Ga3Cm(BO3)4 [R32] was studied in r2SCAN, where its electron mass (in the ab plane) equals 13 m_e and its electron mass (along c) equals 16 m_e. Rb2BaIrO5 [Immm] was studied in r2SCAN, where its nearest neighbours (Ir–O) equals 1.93 Å, its nearest neighbours (Ba–O) equals 2.85 Å and its nearest neighbours (Rb–O) equals 2.85 Å. Within r2SCAN, Ba2PdPtO6 [P-3m1] is found to have a hole mass (in the ab plane) of 6.1 m_e and a hole mass (along c) of 1.8 m_e. Zr2GaC [R3m] was studied in r2SCAN, where its permittivity at 633 nm (ε1) equals 3.3 and its permittivity at 633 nm (ε2) equals 14.